DFT results

With HSE06 on r2SCAN geometries, we obtain for a Ga atom (neighbours O at 1.83, 1.83 and 1.87 Å; nearest metal Zn at 2.91 Å; 2.07 Å from the defect) at an O vacancy holding one H (charge 0; as H on metal; the missing O was bonded to 1 Ga and 3 Zn; nearest metals Zn at 1.7 Å, Zn at 1.9 Å, Ga at 2.1 Å, Zn at 2.2 Å and In at 3.4 Å) in InGaZnO₄ (amorphous) (remark: not checked against measurements; a learned potential made the glass; it may ionize in a larger cell; this method's Ga and In couplings were 30 to 70% too small in two measured radicals; the isotropic part lacks core polarization; this form is never the stable one in HSE06) an isotropic ⁶⁹Ga hyperfine coupling of 517 MHz, a principal ⁶⁹Ga hyperfine value (smallest in size) of 482 MHz, a principal ⁶⁹Ga hyperfine value (middle in size) of 485 MHz and a principal ⁶⁹Ga hyperfine value (largest in size) of 583 MHz.

With r2SCAN meta-GGA, we obtain for a Ga atom (neighbours O at 1.86, 1.88, 1.88 and 1.94 Å; nearest metal Ga at 3.04 Å; 3.99 Å from the defect) at an O vacancy with one H 3.6 Å away (charge 0; as H on metal; the missing O was bonded to 1 Ga and 3 Zn; the metals nearest to the vacant site are Zn at 1.4 Å, Ga at 1.8 Å, Ga at 3.2 Å, Zn at 3.4 Å and Ga at 3.6 Å) in amorphous In-Ga-Zn oxide (In:Ga:Zn = 1:3:2) (remark: not checked against measurements; a learned potential made the glass; this method's Ga and In couplings were 30 to 70% too small in two measured radicals; the isotropic part lacks core polarization; this form is never the stable one in HSE06) an isotropic ⁶⁹Ga hyperfine coupling of 50.7 MHz, a principal ⁶⁹Ga hyperfine value (smallest in size) of 48.7 MHz, a principal ⁶⁹Ga hyperfine value (middle in size) of 49.2 MHz and a principal ⁶⁹Ga hyperfine value (largest in size) of 54.0 MHz.